Crystal & Space group & System & Functional & Remark & Electron affinity (EA) [eV] & experiment \\
\hline
barite-type barium selenate (210) surface & - & top layer O, then O and 2 O, from the bulk band edges & HSE & - & 2.83 & - \\
tetragonal WO3 & P4/ncc & (001) surface, ending in half a plane of O over W, 4 O, W and 2 O, from the bulk band edges & r²SCAN & - & 6.77 & WO3 (P21/c): electron affinity 6.4 eV \\
BaSiN2 & Cmce & (010) surface, ending in Ba over 2 N, from the bulk band edges & HSE & The ionisation energy lies outside the usual range, so it may be wrong & -2.07 & - \\
CdCuAgSiTe$_{4}$ (101) surface & I-4, No. 82 & top layer a half layer of Cd, then Te, from the bulk band edges & r2SCAN+rVV10 & - & 4.36 & - \\
Sn$_{3}$BaO$_{4}$ (21-30) surface & P-62c, No. 190 & top layer Sn (out of Sn$_{2}$O$_{2}$), then Sn, 2 O, Sn (out of BaSnO), 2 O, 2 Sn (out of Sn$_{2}$O$_{2}$), Sn and BaO, from the bulk band edges & HSE & - & 2.68 & - \\
Zn2TeSe & I-42d & (001) surface, ending in half a plane of Zn over TeSe, from the bulk band edges & HSE & - & 3.33 & - \\
Ba4InIrO8 & Cmmm & (010) surface, ending in O over Ba2O, from the bulk band edges & HSE & - & 1.90 & - \\
CoAgS$_{2}$ (01-12) surface & R-3m, No. 166 & top layer S, then AgCo, from the bulk band edges & HSE & - & 4.56 & - \\
Ni$_{2}$WC$_{8}$N$_{8}$ (112) surface & I4/mcm, No. 140 & top layer C$_{2}$N$_{2}$, then Ni$_{2}$W$_{2}$, from the bulk band edges & r²SCAN & - & 3.75 & - \\
AgMg2GaSe4 & I-42m & (110) surface, ending in AgGaSe2 over Se, from the bulk band edges & r2SCAN+rVV10 & - & 4.24 & - \\
BaMg2Bi2 & P-3m1 & (10-11) surface, ending in Mg over Bi, from the bulk band edges & HSE & - & 2.68 & - \\
disodium manganese diphosphate (01-1) surface & P-1, No. 2 & top layer NaO, then O, from the bulk band edges & HSE & - & 1.33 & - \\
Al4CON2 & I-42m & (110) surface, ending in Al2CO over Al2N2, from the bulk band edges & HSE & - & 3.34 & - \\
Hf$_{3}$GeO$_{8}$ (111) surface & P-43m, No. 215 & top layer O, then 3 O, from the bulk band edges & HSE & - & 1.97 & - \\
Mn$_{3}$La$_{11}$C$_{18}$ (01-12) surface & R-3, No. 148 & top layer LaC (out of La$_{2}$C$_{3}$), then LaC, C, LaC$_{2}$ (out of La$_{2}$C$_{3}$) and C, from the bulk band edges & r²SCAN & - & 2.19 & - \\
triclinic In(SeO$_{3}$)(OH) & P$\bar{1}$ & (001) slab, 2 O termination above Se, from the bulk band edges & HSE & - & 2.92 & - \\
Rb$_{2}$Se$_{5}$ (101) surface & P2$_{1}$2$_{1}$2$_{1}$, No. 19 & top layer Se, then Se, Se and RbSe, from the bulk band edges & HSE & - & 3.36 & - \\
TbFeO3 & Pnma & (100) surface, ending in 2 O over Tb, from the bulk band edges & r2SCAN+U & 4f levels left out & 3.55 & - \\
CdCu$_{2}$GeSe$_{2}$S$_{2}$ (100) surface & C2, No. 5 & top layer a half layer of Cu, then SeS, from the bulk band edges & HSE & - & 4.16 & - \\
Ti$_{3}$HfBa$_{4}$O$_{12}$ (110) surface & I4mm, No. 107 & top layer a half layer of O, then Ba$_{2}$Ti$_{2}$O$_{2}$, from the bulk band edges & r²SCAN & - & 3.57 & - \\
ScY$_{2}$N$_{3}$ (10-10) surface & P-3m1, No. 164 & top layer YN, then ScN, from the bulk band edges & r²SCAN & - & 2.95 & - \\
La2MgPtO6 & P21/c & (001) surface, ending in half a plane of La2O2 over 2 O, from the bulk band edges & r²SCAN & - & 1.14 & - \\
Hg$_{5}$CsCl$_{11}$ (110) surface & C2/m, No. 12 & top layer Cl, then Hg (out of HgCl) and Cl, from the bulk band edges & r2SCAN+rVV10 & - & 4.53 & - \\
double perovskite OsInCa$_{2}$O$_{6}$ (001) surface & - & top layer O, then 2 Ca, from the bulk band edges & r²SCAN & - & 2.29 & - \\
CsCl-type caesium iodide (100) surface & - & top layer a half layer of I, then Cs, from the bulk band edges & HSE & - & 2.45 & CsI (Pm-3m): electron affinity 0.1 eV \\
Hg$_{3}$MgSe$_{4}$ (110) surface & I-42m, No. 121 & top layer MgHgSe$_{2}$, then Hg$_{2}$Se$_{2}$, from the bulk band edges & r2SCAN+rVV10 & - & 5.39 & - \\
RhNiF$_{6}$ (0001) surface & R-3, No. 148 & top layer a half layer of Ni, then 3 F, from the bulk band edges & r²SCAN & - & 8.40 & - \\
strontium thioaluminate (011) surface & Cccm, No. 66 & top layer 2 S, then Al, from the bulk band edges & HSE & - & 2.34 & - \\
Ba3Mn2O8 & R-3m & (10-11) surface, ending in half a plane of Ba over Ba and O, from the bulk band edges & HSE & - & 1.08 & - \\
SrCaSn(PO4)2 & P21/m & (001) surface, ending in Sn over O, from the bulk band edges & HSE & - & 0.87 & - \\
PdBa$_{2}$O$_{3}$ (110) surface & Immm, No. 71 & top layer Ba$_{2}$PdO$_{2}$, then O, from the bulk band edges & r²SCAN & - & 2.57 & - \\
half-Heusler PtTiGe (111) surface & F-43m, No. 216 & top layer Ge, then Pt, from the bulk band edges & HSE & - & 3.59 & - \\